With r²SCAN, we obtain for Al2GeO6H2 in C2/c a mean Bader charge (Al) of 2.60 e, a mean Bader charge (Ge) of 2.51 e, a mean Bader charge (O) of -1.49 e and a mean Bader charge (H) of 0.62 e. Calculations on intermetallic Ba3Ru2Sn7 in Cmmm with r²SCAN yield a mean Bader charge (Ba) of 1.19 e, a mean Bader charge (Ru) of -0.89 e and a mean Bader charge (Sn) of -0.26 e. Calculations on intermetallic Zr3Rh2Au in P4/mmm with r²SCAN yield a mean Bader charge (Zr) of 1.56 e, a mean Bader charge (Rh) of -1.61 e and a mean Bader charge (Au) of -1.46 e. Calculations on Mn6O7F5 in P1 with r²SCAN+U yield a mean Bader charge (Mn) of 1.94 e, a mean Bader charge (O) of -1.13 e and a mean Bader charge (F) of -0.75 e. Calculations on Rh2AuZn3 in P4/mmm with r²SCAN yield a mean Bader charge (Rh) of -0.50 e, a mean Bader charge (Au) of -0.55 e and a mean Bader charge (Zn) of 0.51 e. With r²SCAN, we obtain for intermetallic CaLaCu2 in P21/m a mean Bader charge (Ca) of 1.31 e, a mean Bader charge (La) of 1.11 e and a mean Bader charge (Cu) of -1.21 e. With r²SCAN+rVV10, we obtain for lithium chromium uranium telluride (Li3Cr2UTe6) in C2/m a mean Bader charge (Li) of 0.90 e, a mean Bader charge (Cr) of 1.03 e, a mean Bader charge (U) of 1.72 e and a mean Bader charge (Te) of -1.08 e. Calculations on intermetallic Ni3Rh2Cu in Fddd with r²SCAN yield a mean Bader charge (Ni) of 0.13 e, a mean Bader charge (Rh) of -0.26 e and a mean Bader charge (Cu) of 0.13 e.